Calculations on the (101) surface of Co2NiAl3 (space group P4/mmm) (10.7 Å film) with r²SCAN+rVV10 yield a work function of 4.15 eV. With r2SCAN, we obtain for the (010) surface plane of Pt1 Se1 Te1 (space group C2/m, #12) (9.9 Å thick) a work function of 5.10 eV.